Nd₂Cu₂O₅ (space group Pbam) by r2SCAN+U (remark: 4f moments left out) → net moment 0.00 μB/atom
Fe₂NiBe₂Ga (space group P4/mmm) by r2SCAN meta-GGA → volume 10.4 Å³/atom
chalcopyrite magnesium silicon nitride by r2SCAN+rVV10 → energy of formation -1.39 eV/atom
FePtSb₆ (space group C2/m) by r2SCAN meta-GGA → energy above competing phases -7 meV/atom
RbAu (space group Fm-3m), (100) surface by r2SCAN+rVV10 → surface energy 0.19 J/m2
Li₂ScHO₂ (space group P-3m1) by r2SCAN meta-GGA → shear modulus 54 GPa, Young's modulus 134 GPa
YMnCo₄ (301) (space group I-4m2) by r2SCAN meta-GGA → surface energy 1.99 J/m2
MgSi7C7 (space group P3m1), (0001) surface by r2SCAN meta-GGA (remark: may be polar) → surface energy 1.90 J/m2
Li₃CuS₈ (space group R-3) by r2SCAN meta-GGA → least plasma energy over polarisations 3.24 eV, ratio of the second-greatest to the greatest of the three principal plasma energies 1, share of sunlight that a flat surface absorbs 55 %, transmittance of daylight through a film 10 nm thick 88 %, plasmonic quality −ε1/ε2 at 633 nm 0.00, reflectance at 633 nm 7 %
La₄Ge₃ (space group I-43d) by r2SCAN meta-GGA → energy of formation -0.97 eV/atom
TaIrAl (110) (space group Cmcm) by r2SCAN meta-GGA → work function 4.49 eV
Sr₃UO₆ (tristrontium uranate) (space group P2₁/c), (011) face by r2SCAN meta-GGA (remark: perhaps lowered by a distortion) → surface energy 0.99 J/m2
Ca9Pd (space group P63/mcm), wavelength: 633, thickness: 10 by r2SCAN meta-GGA → contrast of the reflectance between polarisations at 633 nm 6 points, mean absorption of a small sphere in water from 400 to 700 nm 79.9 μm² per μm³, mean absorption of a small sphere in water from 700 to 1350 nm 5.8 μm² per μm³, mean ε2 of the transitions between bands from 800 to 2500 nm 27.7
Ba3SnS4 (space group R3m) by r2SCAN+rVV10 → theoretical least direct gap 1.73 eV
Ag₃TaTe₄ (space group P-43m), temperature: 600, bands: hse06, carriers: holes, doping: 19 by AMSET without the carriers' screening of phonons (r2SCAN's bands fitted to HSE06's, with spin-orbit coupling) → Seebeck coefficient with 10¹⁹ holes per cm³ at 600 K by AMSET 373 μV/K
CaNiCo2O6 (space group Cmcm), temperature: 300 by Boltzmann equation in PET-MAD, on a structure that the potential relaxed and DFT didn't → share of the lattice thermal conductivity that is tunnelling between modes at 300 K by the Boltzmann equation in a learned potential 1.00 %, share of the heat-carrying phonons' scattering that is by four-phonon collisions at 300 K by the Boltzmann equation in a learned potential 5.0 %, free path beyond which half of the heat is carried at 300 K by the Boltzmann equation in a learned potential 36.9 nm, lattice thermal conductivity along a at 300 K by the Boltzmann equation in a learned potential 37.87 W/(m K), lattice thermal conductivity along b at 300 K by the Boltzmann equation in a learned potential 36.95 W/(m K), lattice thermal conductivity along c at 300 K by the Boltzmann equation in a learned potential 7.49 W/(m K)
Rb2CdGeTe4 (space group Fddd) by r2SCAN+rVV10 → density 4.72 g/cm³, energy above competing phases 24 meV/atom, cohesive energy 2.84 eV/atom
CsRh5S8 (space group C2/m), temperature: 300 by r2SCAN meta-GGA → lattice thermal conductivity in its best direction at 300 K by the Boltzmann equation in r2SCAN 5.64 W/(m K), mean lattice thermal conductivity with one isotope of each element at 300 K by the Boltzmann equation in r2SCAN 3.15 W/(m K), share of the heat-carrying phonons' scattering that is by four-phonon collisions at 300 K by the Boltzmann equation in r2SCAN 11.1 %, free path beyond which half of the heat is carried at 300 K by the Boltzmann equation in r2SCAN 9.6 nm, lattice thermal conductivity along a at 300 K by the Boltzmann equation in r2SCAN 2.00 W/(m K), lattice thermal conductivity along b at 300 K by the Boltzmann equation in r2SCAN 5.64 W/(m K)
MgTaV2O6 (space group P1), double counting: following, bands: r2scan, kelvin: 600, wavelength: 633 by r2SCAN+DMFT at 600 K with no U on the anions, paramagnetic, at long wavelengths → long-wave refractive index by DMFT 2.26
KSrP (001) (space group P4/nmm) by r2SCAN+rVV10 → surface energy 0.36 J/m2
Fe₄Co₄GaAl₄Si₃ (space group P-43m), spin-orbit: if heavy by phonons alone in r2SCAN, at 300 K → phonon-limited resistivity at 300 K 2.66 μΩ cm, mean free path of electrons at 300 K in r2SCAN, with any correction for spin-orbit coupling 94.7 nm
2H-copper scandium oxide (space group P6₃/mmc) by r2SCAN+U → density 4.57 g/cm³, energy above competing phases 3 meV/atom
AlGe₂As (space group Pmn2₁) by r2SCANh → theoretical band gap 1.36 eV
CaOs₂O₆ (0001) (space group P-31m) by r2SCAN meta-GGA → surface energy 0.86 J/m2
Ni₂V₈O₁₅ (113) (space group C2/c) by r2SCAN meta-GGA → surface energy 1.34 J/m2
Ni₂F₅ (space group C2/c) by r2SCAN+U → energy of formation -1.98 eV/atom
Fe₂NiH (space group I4mm) by r2SCAN meta-GGA → volume 9.0 Å³/atom
MgZnGe₂P₄ (space group I-4) by r2SCAN+rVV10 → shear modulus 43 GPa, Young's modulus 109 GPa
Ti₃MoC₄ (100) (space group Pm-3m) by r2SCAN meta-GGA → surface energy 1.54 J/m2
In₂Al₂GeTe₄ (space group C2) by r2SCAN+rVV10 → energy of formation -0.41 eV/atom
NaSc₂Se₃ (space group P-3m1) by r2SCAN meta-GGA → bulk modulus 56 GPa
YCoGe₂ (space group Cmcm) by phonons alone in r2SCAN, at 300 K → mean free path of electrons at 300 K in r2SCAN 6.6 nm